Calculated properties

formula, case, theory, remark, ΔE_ads before reaction (negative if bound) [eV]
"hydroxylated bixbyite Y2O3(111), with 3.1 bridging OH per nm²", "reaction O-H* + HfCl4 → O-HfCl3* + HCl (first ligand exchange), 1.94 nm² cell", HSE06-D3(BJ)//r2SCAN+rVV10, not checked against measurements, -3.93